DFT results

With r²SCAN+U, we obtain for NaMnFeO4 (space group P-1) (remark: the magnetic order is undecided) a largest local moment of 3.92 μ_B, a saturation magnetic polarisation Js of 0.00 T and an energy of the lowest non-ferromagnetic order relative to the ferromagnetic state of -26.9 meV per magnetic atom. Calculations on CuMnO3 (space group P-1) with r²SCAN+U yield a largest local moment of 2.60 μ_B, a saturation magnetic polarisation Js of 0.48 T and an energy of the lowest non-ferromagnetic order relative to the ferromagnetic state of -56 meV per magnetic atom. Calculations on Ca4V9C19 (space group Cmmm) with r2SCAN (remark: the magnetic order is undecided) yield a largest local moment of 0.24 μ_B, a saturation magnetic polarisation Js of 0.05 T, a spin polarization ratio at the Fermi energy (absolute value) of 8 % and an energy of the lowest non-ferromagnetic order relative to the ferromagnetic state of -1 meV per magnetic atom. Calculations on CaTiV2O7 (space group Pnma) with r²SCAN+U yield a largest local moment of 0.71 μ_B, a saturation magnetic polarisation Js of 0.00 T and an energy of the lowest non-ferromagnetic order relative to the ferromagnetic state of -1 meV per magnetic atom. With r2SCAN, we obtain for Cm3O (space group P-3m1) a largest local moment of 7.35 μ_B, a saturation magnetic polarisation Js of 0.00 T, a spin polarization ratio at the Fermi energy (absolute value) of 0.00 % and an energy of the lowest non-ferromagnetic order relative to the ferromagnetic state of -28.1 meV per magnetic atom. With r2SCAN, we obtain for MnFeSb (space group F-43m) a largest local moment of 3.94 μ_B, a saturation magnetic polarisation Js of 0.43 T, a spin polarization ratio at the Fermi energy (absolute value) of 95 % and an energy of the lowest non-ferromagnetic order relative to the ferromagnetic state of -173 meV per magnetic atom. With HSE06, we obtain for Lu3V7SbSiO24 (space group P1) (remark: the magnetic order is undecided) a largest local moment of 0.75 μ_B, a saturation magnetic polarisation Js of 0.14 T and an energy of the lowest non-ferromagnetic order relative to the ferromagnetic state of 0.0 meV per magnetic atom. Calculations on Cr12FeSi26 (space group I4/m) with r2SCAN (remark: the magnetic order is undecided) yield a largest local moment of 1.50 μ_B, a saturation magnetic polarisation Js of 0.04 T, a spin polarization ratio at the Fermi energy (absolute value) of 67 % and an energy of the lowest non-ferromagnetic order relative to the ferromagnetic state of -11 meV per magnetic atom. Calculations on Mo5O12 (space group Ia-3d) with r²SCAN+U yield a largest local moment of 1.68 μ_B, a saturation magnetic polarisation Js of 0.00 T and an energy of the lowest non-ferromagnetic order relative to the ferromagnetic state of -11 meV per magnetic atom. With r²SCAN+rVV10, we obtain for K3Rh9In3Sn8 (space group R-3m) (remark: the magnetic order is undecided) a largest local moment of 0.24 μ_B, a saturation magnetic polarisation Js of 0.02 T, a spin polarization ratio at the Fermi energy (absolute value) of 20 % and an energy of the lowest non-ferromagnetic order relative to the ferromagnetic state of 1 meV per magnetic atom. Calculations on LaNi4 (space group R-3m) with r2SCAN (remark: the magnetic order is undecided) yield a largest local moment of 0.48 μ_B, a saturation magnetic polarisation Js of 0.17 T, a spin polarization ratio at the Fermi energy (absolute value) of 46 % and an energy of the lowest non-ferromagnetic order relative to the ferromagnetic state of 0.0 meV per magnetic atom. With r2SCAN, we obtain for VBe2C2 (space group P-3m1) a largest local moment of 0.52 μ_B, a saturation magnetic polarisation Js of 0.00 T, a spin polarization ratio at the Fermi energy (absolute value) of 0.00 % and an energy of the lowest non-ferromagnetic order relative to the ferromagnetic state of -6 meV per magnetic atom. Calculations on TaCoNi2 (space group Pmmn) with r2SCAN yield a largest local moment of 1.39 μ_B, a saturation magnetic polarisation Js of 0.00 T, a spin polarization ratio at the Fermi energy (absolute value) of 0.00 % and an energy of the lowest non-ferromagnetic order relative to the ferromagnetic state of -84 meV per magnetic atom. With r2SCAN, we obtain for Sc2Fe2Br (space group P63/mmc) (remark: the magnetic order is undecided) a largest local moment of 1.46 μ_B, a saturation magnetic polarisation Js of 0.00 T, a spin polarization ratio at the Fermi energy (absolute value) of 0.00 % and an energy of the lowest non-ferromagnetic order relative to the ferromagnetic state of -1.8 meV per magnetic atom. Calculations on HfV4O6 (space group Pnma) with r²SCAN+U yield a largest local moment of 2.12 μ_B, a saturation magnetic polarisation Js of 0.00 T and an energy of the lowest non-ferromagnetic order relative to the ferromagnetic state of -345 meV per magnetic atom. With r2SCAN, we obtain for Sr7CuPd8F48 (space group P1) (remark: the magnetic order is undecided) a largest local moment of 0.74 μ_B and a saturation magnetic polarisation Js of 0.01 T. With r²SCAN+rVV10, we obtain for Ni3Pt2Ag2 (space group R-3m) (remark: the magnetic order is undecided) a largest local moment of 0.89 μ_B, a saturation magnetic polarisation Js of 0.00 T, a spin polarization ratio at the Fermi energy (absolute value) of 0.00 % and an energy of the lowest non-ferromagnetic order relative to the ferromagnetic state of -1 meV per magnetic atom. Calculations on CoMnV5N7 (space group P3m1) with r2SCAN yield a largest local moment of 2.27 μ_B, a saturation magnetic polarisation Js of 0.03 T, a spin polarization ratio at the Fermi energy (absolute value) of 1 % and an energy of the lowest non-ferromagnetic order relative to the ferromagnetic state of -15 meV per magnetic atom. With r2SCAN, we obtain for NaU2N3 (space group P63/mmc) a largest local moment of 1.14 μ_B, a saturation magnetic polarisation Js of 0.00 T and an energy of the lowest non-ferromagnetic order relative to the ferromagnetic state of -15 meV per magnetic atom. With r2SCAN, we obtain for Y8Si5 (space group I4/mcm) (remark: the magnetic order is undecided) a largest local moment of 0.15 μ_B, a saturation magnetic polarisation Js of 0.07 T, a spin polarization ratio at the Fermi energy (absolute value) of 17 % and an energy of the lowest non-ferromagnetic order relative to the ferromagnetic state of 2 meV per magnetic atom. With r2SCAN, we obtain for MnSiTe3 (space group C2/m) a largest local moment of 4.18 μ_B, a saturation magnetic polarisation Js of 0.31 T, a spin polarization ratio at the Fermi energy (absolute value) of 100 % and an energy of the lowest non-ferromagnetic order relative to the ferromagnetic state of 37 meV per magnetic atom. With HSE06, we obtain for KNa11Rh6F36 (space group P321) (remark: the magnetic order is undecided) a largest local moment of 0.61 μ_B, a saturation magnetic polarisation Js of 0.00 T and an energy of the lowest non-ferromagnetic order relative to the ferromagnetic state of -1 meV per magnetic atom. With r2SCAN, we obtain for Ni6SiTe2 (space group I4mm) (remark: the magnetic order is undecided) a largest local moment of 0.09 μ_B, a saturation magnetic polarisation Js of 0.02 T, a spin polarization ratio at the Fermi energy (absolute value) of 1 % and an energy of the lowest non-ferromagnetic order relative to the ferromagnetic state of 0.6 meV per magnetic atom. With r2SCAN, we obtain for Mg11Zn4CrS16 (space group I4/mmm) (remark: the magnetic order is undecided) a largest local moment of 3.28 μ_B, a saturation magnetic polarisation Js of 0.08 T, a spin polarization ratio at the Fermi energy (absolute value) of 86 % and an energy of the lowest non-ferromagnetic order relative to the ferromagnetic state of 2 meV per magnetic atom. Calculations on Ba6PbCo2W3O18 (space group P-3m1) with r2SCAN yield a largest local moment of 2.61 μ_B, a saturation magnetic polarisation Js of 0.00 T and an energy of the lowest non-ferromagnetic order relative to the ferromagnetic state of -6 meV per magnetic atom. With r2SCAN, we obtain for Fe3Pd (space group P4/mmm) a largest local moment of 3.33 μ_B, a saturation magnetic polarisation Js of 2.04 T, a spin polarization ratio at the Fermi energy (absolute value) of 49 % and an energy of the lowest non-ferromagnetic order relative to the ferromagnetic state of 29 meV per magnetic atom. Calculations on Ta2Ru3 (space group I4/mmm) with r2SCAN (remark: the magnetic order is undecided) yield a largest local moment of 0.26 μ_B, a saturation magnetic polarisation Js of 0.07 T, a spin polarization ratio at the Fermi energy (absolute value) of 43 % and an energy of the lowest non-ferromagnetic order relative to the ferromagnetic state of 1 meV per magnetic atom. Calculations on Co3BeSi2 (space group P212121) with r2SCAN yield a largest local moment of 0.92 μ_B, a saturation magnetic polarisation Js of 0.34 T, a spin polarization ratio at the Fermi energy (absolute value) of 5 % and an energy of the lowest non-ferromagnetic order relative to the ferromagnetic state of 8.7 meV per magnetic atom. Calculations on Ca9Pt2O9 (space group I4/mmm) with r2SCAN (remark: the magnetic order is undecided) yield a largest local moment of 0.63 μ_B, a saturation magnetic polarisation Js of 0.07 T, a spin polarization ratio at the Fermi energy (absolute value) of 66 % and an energy of the lowest non-ferromagnetic order relative to the ferromagnetic state of 0.0 meV per magnetic atom. With r²SCAN+U+rVV10, we obtain for Co9Ti3Si16B2O50 (space group Cm) (remark: the magnetic order is undecided) a largest local moment of 2.60 μ_B and a saturation magnetic polarisation Js of 0.30 T. With r2SCAN, we obtain for CdI2-type CoO2 (remark: the magnetic order is undecided) a largest local moment of 0.86 μ_B and a saturation magnetic polarisation Js of 0.00 T. Calculations on Mn(TeO4)(TeO3) (space group P-3) with r²SCAN+U+rVV10 yield a largest local moment of 2.58 μ_B, a saturation magnetic polarisation Js of 0.00 T and an energy of the lowest non-ferromagnetic order relative to the ferromagnetic state of -5 meV per magnetic atom.